Crystal & Symmetry & Functional & Result \\
\hline
Er6CoBr10 & P-1 & r²SCAN+rVV10 & elastic stiffness constant C$_{11}$ 59.0 GPa; elastic stiffness constant C$_{12}$ 11.0 GPa; elastic stiffness constant C$_{13}$ 10.3 GPa; elastic stiffness constant C$_{22}$ 56.5 GPa; elastic stiffness constant C$_{23}$ 14.5 GPa; elastic stiffness constant C$_{33}$ 49.6 GPa \\
Ba$_2$SrAg$_6$ & No. 191 & r2SCAN & elastic stiffness constant C$_{11}$ 73.4 GPa; elastic stiffness constant C$_{12}$ 42.6 GPa; elastic stiffness constant C$_{13}$ 23.9 GPa; elastic stiffness constant C$_{33}$ 41.1 GPa; elastic stiffness constant C$_{44}$ 18.2 GPa \\
CaCoGa4 & Pmma & r2SCAN & elastic stiffness constant C$_{44}$ 69.4 GPa; elastic stiffness constant C$_{55}$ 45.6 GPa; elastic stiffness constant C$_{66}$ 68.6 GPa \\
MnPt$_6$Ge & No. 123 & r2SCAN & elastic stiffness constant C$_{11}$ 301 GPa; elastic stiffness constant C$_{12}$ 195 GPa; elastic stiffness constant C$_{13}$ 185 GPa; elastic stiffness constant C$_{33}$ 305 GPa; elastic stiffness constant C$_{44}$ 80.8 GPa; elastic stiffness constant C$_{66}$ 97.0 GPa \\
GaNbF$_6$ & No. 148 & r2SCAN & elastic stiffness constant C$_{15}$ -3.0 GPa \\
BaTiO$_3$ & No. 164 & r2SCAN & elastic stiffness constant C$_{11}$ 266 GPa; elastic stiffness constant C$_{12}$ 91.0 GPa; elastic stiffness constant C$_{13}$ 73.7 GPa; elastic stiffness constant C$_{33}$ 325 GPa; elastic stiffness constant C$_{44}$ 57.4 GPa; elastic stiffness constant C$_{14}$ 5.0 GPa \\
C11H11AgN2O3S & P-1 & r²SCAN+rVV10 & elastic stiffness constant C$_{11}$ 81.2 GPa; elastic stiffness constant C$_{12}$ 10.6 GPa; elastic stiffness constant C$_{13}$ 12.6 GPa; elastic stiffness constant C$_{22}$ 18.9 GPa; elastic stiffness constant C$_{23}$ 16.0 GPa; elastic stiffness constant C$_{33}$ 19.0 GPa \\
Ni$_2$RhZn$_4$ & No. 139 & r2SCAN & elastic stiffness constant C$_{11}$ 202 GPa; elastic stiffness constant C$_{12}$ 120 GPa; elastic stiffness constant C$_{13}$ 133 GPa; elastic stiffness constant C$_{33}$ 159 GPa; elastic stiffness constant C$_{44}$ 97.8 GPa; elastic stiffness constant C$_{66}$ 87.5 GPa \\
Fe$_3$F$_8$·2H$_2$O & No. 2 & r²SCAN+U & elastic stiffness constant C$_{24}$ 4.5 GPa; elastic stiffness constant C$_{25}$ 4.5 GPa; elastic stiffness constant C$_{26}$ -9.5 GPa; elastic stiffness constant C$_{34}$ 1.5 GPa; elastic stiffness constant C$_{35}$ 1.3 GPa; elastic stiffness constant C$_{36}$ -18.2 GPa \\
AgSn$_3$Te$_4$ & No. 139 & r²SCAN+rVV10 & elastic stiffness constant C$_{11}$ 114 GPa; elastic stiffness constant C$_{12}$ 22.6 GPa; elastic stiffness constant C$_{13}$ 20.4 GPa; elastic stiffness constant C$_{33}$ 112 GPa; elastic stiffness constant C$_{44}$ 13.4 GPa; elastic stiffness constant C$_{66}$ 13.6 GPa \\
Sc$_2$Ta$_3$C$_4$ & No. 12 & r2SCAN & elastic stiffness constant C$_{44}$ 135 GPa; elastic stiffness constant C$_{55}$ 131 GPa; elastic stiffness constant C$_{66}$ 175 GPa; elastic stiffness constant C$_{15}$ -4.7 GPa; elastic stiffness constant C$_{25}$ -6.2 GPa; elastic stiffness constant C$_{35}$ 8.1 GPa \\
Ti$_3$Ge$_2$ & No. 127 & r2SCAN & elastic stiffness constant C$_{11}$ 274 GPa; elastic stiffness constant C$_{12}$ 82.3 GPa; elastic stiffness constant C$_{13}$ 88.4 GPa; elastic stiffness constant C$_{33}$ 195 GPa; elastic stiffness constant C$_{44}$ 110 GPa; elastic stiffness constant C$_{66}$ 84.6 GPa \\